crystal  theory  interface energy [J/m²]
YH2 on top of AlGaN2(000-1)  r2SCAN  0.49
La2Sn5 on Ge(111)  r2SCAN  0.05
ErGa3 on top of InP(001)  r2SCAN  -0.01
MoIr on top of InP(110)  r2SCAN  0.94
YB2 on GaN(10-10)  r2SCAN  0.96
VGe2 on GaN(0001)  r2SCAN  1.73
Ca on top of diamond(001)  r2SCAN  3.60
RhGe on top of AlGaN2(0001)  r2SCAN  1.61
PtSi on Si(001), with segregated Cl  r2SCAN  0.70
Ti2Pd3 on top of 6H-SiC(000-1)  r2SCAN  1.58
Pd3Sn on top of Ge(001)  r2SCAN  0.29
Zr5Si3 on 4H-SiC(000-1)  r2SCAN  1.69
Mo2C on top of InAlP2(001)  r2SCAN  1.43
TaSi2 on Si(111), with segregated Ga  r2SCAN  1.74
VNi2Ga on top of Si(001)  r2SCAN  0.13
WP2 on top of Si(111)  r2SCAN  1.38
CaAg on top of 6H-SiC(0001)  r2SCAN  1.54
PtGa2 on top of InAlAs2(110)  r2SCAN  0.73
WSi2 on top of Si(110), with N segregation  r2SCAN  1.19
TiB2 on top of SiGe(001)  r2SCAN  2.34
YNi on top of GaN(000-1)  r2SCAN  0.04
VPd2 on top of BP(001)  r2SCAN  1.27
YS on O-terminated diamond(110)  r2SCAN  -5.51
ZrGe2 on top of AlN(000-1)  r2SCAN  1.76
VZn3 on top of O-terminated diamond(111)  r2SCAN  -2.48
Mo on GaAs(110)  r2SCAN  1.29
CoGa3 on top of GaAs(001)  r2SCAN  0.95
HfGe2 on top of InP(110)  r2SCAN  0.55
Hf5Ge3 on top of ZnO(0001)  r2SCAN  -3.03
WC on top of GaN(0001)  r2SCAN  2.08
Y3Si5 on top of Si(001), with Ge segregation  r2SCAN  1.05
Zr on top of c-BN(001)  r2SCAN  1.75